With AK13, we obtain for Na substituting for Sn in kesterite CZTSe (No. 82) (1 out of 4) a theoretical widest gap near the Fermi level of 0.337 eV and a theoretical gap between filled and empty levels of 0.000 eV. Experiment gives undoped Cu2ZnSnSe4 (kesterite, I-4) a band gap of 1.0 eV (approximate value).
Calculations on P substituting for O (site 2 of 2) in ScInO3 (No. 146) (1 out of 24) with r2SCAN+rVV10 yield a theoretical widest gap near the Fermi level of 1.094 eV and a theoretical gap between filled and empty levels of 0.809 eV.